First-principles data

At the HSE06 level, an O vacancy near the interface of amorphous Al2O3 on amorphous InGa3Zn2O8 (0.8 Å into the amorphous InGa3Zn2O8 from interface 2) (remark: one site in one model; one charge is only metastable; the glass itself may hold the carrier; a lower structure may be missing; this method missed its lab check) shows a Fermi level above the amorphous InGa₃Zn₂O₈ VBM at which charge states +2 and 0 have equal formation energy of 3.79 eV.
According to HSE06, V_O near the a-HfO₂/a-InGa₃Zn₂O₈ interface (at a depth of 4.0 Å in amorphous InGa₃Zn₂O₈ from interface 2, with 1 Ga and 3 In nearest neighbors) (remark: one site in one model; a metastable level; the glass itself may hold the carrier; the defect moves or rebonds away from this site; includes a wider rearrangement of the stack; not converged with the cell's size; this method missed its lab check) has a Fermi level above the amorphous InGa₃Zn₂O₈ VBM at which charge states +1 and 0 have equal formation energy of 2.61 eV, a (+1/0) charge transition level below the CBM of amorphous InGa₃Zn₂O₈ of 0.25 eV, a Fermi level above the amorphous HfO₂ VBM at which charge states +1 and 0 have equal formation energy of 2.43 eV and a (+1/0) charge transition level below the CBM of amorphous HfO₂ of 3.13 eV.